Calculated properties

DD-PBE0 on HSE06 geometries run on hexagonal GeO2, F at the O position complexed with F at the O position (F_O–F_O), charge +1, spin 1/2, about C1 symmetry, nucleus: O with 3 Ge at 1.82 to 2.08 Å, 2.08 Å from the atom with the most spin (remark: this charge is never the stable one) finished: isotropic part of the ¹⁷O hyperfine tensor = -120 MHz, A_dip(¹⁷O) (A∥ = A_iso + 2A_dip) = -13.2 MHz, ¹⁷O quadrupolar coupling constant CQ = 7.50 MHz, spin-up minus spin-down electron count in the atom's Voronoi cell = 0.090 electrons
PBEsol on HSE06 geometries run on α-Al2O3 (space group R-3c), Ca on Al's site, charge +2, spin 3/2, about C3 symmetry, nucleus: O with 3 Al at 1.87 to 1.95 Å, 1 O at 2.14 Å and 1 Ca at 2.16 Å, 2.14 Å from the atom with the most spin, mean of 3 alike (remark: the ground state is unsure) finished: isotropic part of the ¹⁷O hyperfine tensor = -13.4 MHz, A_dip(¹⁷O) (A∥ = A_iso + 2A_dip) = -19.9 MHz, ¹⁷O quadrupolar coupling constant CQ = -5.07 MHz, spin-up minus spin-down electron count in the atom's Voronoi cell = 0.371 electrons
r2SCAN on HSE06 geometries run on hexagonal La2O3 (space group P-3m1), Si on La's site next to interstitial O, charge 0, spin 1/2, about C1 symmetry, nucleus: O with 1 O at 2.20 Å and 5 La at 2.49 to 2.84 Å, with the most spin (remark: this charge is never the stable one; in a test radical the isotropic part was over 25% off the all-electron value) finished: isotropic part of the ¹⁷O hyperfine tensor = -107 MHz, A_dip(¹⁷O) (A∥ = A_iso + 2A_dip) = -80.1 MHz
r2SCAN on HSE06 geometries run on monoclinic O2Zr (space group P2_1/c, #14), Ta at the Zr position complexed with N at the O position (Ta_Zr–N_O), charge -1, spin 1/2, on the O site with 4 Zr at a mean 2.21 Å, about C1 symmetry, nucleus: O with 3 Zr at 2.15 to 2.28 Å and 1 Ta at 2.26 Å, 2.26 Å from the atom with the most spin (remark: in a test radical the isotropic part was over 25% off the all-electron value) finished: isotropic part of the ¹⁷O hyperfine tensor = -2.67 MHz, A_dip(¹⁷O) (A∥ = A_iso + 2A_dip) = -2.97 MHz
DD-PBE0 on HSE06 geometries run on cubic O3Y2 (space group Ia-3, #206), Y vacancy complexed with N at the O position (V_Y–N_O), charge -1, spin 1/2, on the Y site with 6 O at a mean 2.28 Å, about C1 symmetry, nucleus: O with 1 N at 1.38 Å and 2 Y at 2.37 to 2.44 Å, 1.38 Å from the atom with the most spin (remark: this charge is never the stable one) finished: isotropic part of the ¹⁷O hyperfine tensor = -24.8 MHz, A_dip(¹⁷O) (A∥ = A_iso + 2A_dip) = -36.9 MHz, ¹⁷O quadrupolar coupling constant CQ = -11.6 MHz, spin-up minus spin-down electron count in the atom's Voronoi cell = 0.203 electrons
DD-PBE0 on HSE06 geometries run on alpha-quartz O2Si, Cu in an interstitial position complexed with Hf at the Si position (Cu_i–Hf_Si), charge +2, spin 1/2, about C1 symmetry, nucleus: O with 1 Si at 1.67 Å, 1 Cu at 1.89 Å and 1 Hf at 2.02 Å, 1.89 Å from the atom with the most spin finished: isotropic part of the ¹⁷O hyperfine tensor = -30.0 MHz, A_dip(¹⁷O) (A∥ = A_iso + 2A_dip) = -9.21 MHz, ¹⁷O quadrupolar coupling constant CQ = 4.21 MHz, spin-up minus spin-down electron count in the atom's Voronoi cell = 0.045 electrons
PBEsol on HSE06 geometries run on monoclinic HfO2 (space group P21/c), Si on Hf's site next to Sr on Hf's site, charge -1, spin 1/2, about C1 symmetry, nucleus: O with 3 Hf at 2.05 to 2.12 Å, 2.68 Å from the atom with the most spin (remark: this charge is never the stable one) finished: isotropic part of the ¹⁷O hyperfine tensor = -3.82 MHz, A_dip(¹⁷O) (A∥ = A_iso + 2A_dip) = -4.17 MHz, ¹⁷O quadrupolar coupling constant CQ = -0.51 MHz, spin-up minus spin-down electron count in the atom's Voronoi cell = 0.025 electrons
r2SCAN on HSE06 geometries run on beta-Ga2O3 (space group C2/m), S on O's site next to S on O's site, charge +1, spin 1/2, on the O site with 3 Ga at a mean 1.91 Å and the O site with 3 Ga at a mean 1.91 Å, about Ci symmetry, nucleus: O with 3 Ga at 1.84 to 1.93 Å, 3.15 Å from the atom with the most spin, mean of 2 alike (remark: this charge is never the stable one; in a test radical the isotropic part was over 25% off the all-electron value) finished: isotropic part of the ¹⁷O hyperfine tensor = -24.4 MHz, A_dip(¹⁷O) (A∥ = A_iso + 2A_dip) = -4.76 MHz
r2SCAN on HSE06 geometries run on wurtzite ZnO (space group P63mc), Cu on Zn's site next to Ga on Zn's site, charge +1, spin 1/2, about C1 symmetry, nucleus: O with 1 Cu at 1.92 Å and 3 Zn at 1.95 to 2.00 Å, 1.92 Å from the atom with the most spin (remark: in a test radical the isotropic part was over 25% off the all-electron value) finished: isotropic part of the ¹⁷O hyperfine tensor = -17.8 MHz, A_dip(¹⁷O) (A∥ = A_iso + 2A_dip) = -12.8 MHz
r2SCAN on HSE06 geometries run on tetragonal O3SrTi (space group I4/mcm, #140), Pd at the Ti position (Pd_Ti), charge -1, spin 1/2, about C1 symmetry, nucleus: O with 1 Ti at 1.82 Å, 1 Pd at 2.13 Å and 3 Sr at 2.56 to 2.76 Å, 2.13 Å from the atom with the most spin, mean of 2 alike (remark: some of the distortion may be the host's own; in a test radical the isotropic part was over 25% off the all-electron value) finished: isotropic part of the ¹⁷O hyperfine tensor = -104 MHz, A_dip(¹⁷O) (A∥ = A_iso + 2A_dip) = -18.3 MHz
DD-PBE0 on HSE06 geometries run on tetragonal HfO4Si (space group I4_1/amd, #141), Sc at the Hf position (Sc_Hf), charge 0, spin 1/2, about C1 symmetry, nucleus: O with 1 Si at 1.63 Å, 1 Sc at 2.17 Å and 1 Hf at 2.20 Å, 2.62 Å from the atom with the most spin (remark: a lower, rearranged state exists) finished: isotropic part of the ¹⁷O hyperfine tensor = -7.09 MHz, A_dip(¹⁷O) (A∥ = A_iso + 2A_dip) = -3.14 MHz, spin-up minus spin-down electron count in the atom's Voronoi cell = 0.016 electrons
PBEsol on HSE06 geometries run on rutile SnO2 (space group P42/mnm), C on O's site, charge +3, spin 1/2, about C1 symmetry, nucleus: O with 3 Sn at 2.03 to 2.12 Å, 2.75 Å from the atom with the most spin (remark: this charge is never the stable one; a lower, rearranged state exists) finished: isotropic part of the ¹⁷O hyperfine tensor = -20.0 MHz, A_dip(¹⁷O) (A∥ = A_iso + 2A_dip) = -9.94 MHz, ¹⁷O quadrupolar coupling constant CQ = 6.29 MHz, spin-up minus spin-down electron count in the atom's Voronoi cell = 0.062 electrons
PBEsol on HSE06 geometries run on HfZrO4 (space group Pc), Sr on Hf's site next to Sr on Hf's site, polar orthorhombic phase, Hf and Zr in alternate (001) planes, charge -1, spin 1/2, about C1 symmetry, nucleus: O with 1 O at 2.06 Å, 2 Hf at 2.16 to 2.28 Å and 2 Zr at 2.16 to 2.38 Å, 2.06 Å from the atom with the most spin (remark: this charge is never the stable one) finished: isotropic part of the ¹⁷O hyperfine tensor = -54.7 MHz, A_dip(¹⁷O) (A∥ = A_iso + 2A_dip) = -55.5 MHz, ¹⁷O quadrupolar coupling constant CQ = -5.10 MHz, spin-up minus spin-down electron count in the atom's Voronoi cell = 0.350 electrons
PBEsol on HSE06 geometries run on bixbyite In2O3, Cr at the In position (Cr_In), charge +2, spin 1/2, on the In site with 6 O at a mean 2.19 Å, about C2 symmetry, nucleus: O with 1 Cr at 1.73 Å and 2 In at 2.38 to 2.49 Å, 1.73 Å from the atom with the most spin, mean of 2 alike finished: isotropic part of the ¹⁷O hyperfine tensor = 2.13 MHz, A_dip(¹⁷O) (A∥ = A_iso + 2A_dip) = -4.78 MHz, ¹⁷O quadrupolar coupling constant CQ = -2.63 MHz, spin-up minus spin-down electron count in the atom's Voronoi cell = -0.041 electrons
HSE06 run on MgO (space group Fm-3m), Na on Mg's site next to interstitial H, charge -1, spin 1/2, about C3v symmetry, nucleus: O with 1 H at 1.95 Å, 5 Mg at 1.98 to 2.17 Å and 1 Na at 2.30 Å, 1.95 Å from the atom with the most spin, mean of 3 alike (remark: this charge is never the stable one) finished: isotropic part of the ¹⁷O hyperfine tensor = -80.5 MHz, A_dip(¹⁷O) (A∥ = A_iso + 2A_dip) = -18.2 MHz, ¹⁷O quadrupolar coupling constant CQ = 1.25 MHz, EFG asymmetry (Vxx − Vyy)/Vzz = 0.37, spin-up minus spin-down electron count in the atom's Voronoi cell = 0.108 electrons, integrated s spin density inside the atomic PAW sphere = 0.010 electrons
DD-PBE0 on HSE06 geometries run on monoclinic GaInO4Zn (space group P2/m, #10), In vacancy complexed with N at the O position (V_In–N_O), Ga and Zn ordered in rows, charge -1, spin 1/2, on the In site with 6 O at a mean 2.19 Å and the O site with 1 Ga and 3 In at a mean 2.15 Å, about C1 symmetry, nucleus: O with 2 Ga at 1.88 to 1.95 Å and 2 Zn at 2.00 to 2.25 Å, 2.72 Å from the atom with the most spin (remark: this charge is never the stable one) finished: isotropic part of the ¹⁷O hyperfine tensor = -15.6 MHz, A_dip(¹⁷O) (A∥ = A_iso + 2A_dip) = -4.60 MHz, ¹⁷O quadrupolar coupling constant CQ = 4.52 MHz, spin-up minus spin-down electron count in the atom's Voronoi cell = 0.026 electrons